At the DFT (r2SCAN) level, Al2Sr2O5 (C2/c) shows a density of 4.20 g/cm³, an energy above competing phases of 43 meV/atom and a cohesive energy of 5.99 eV/atom.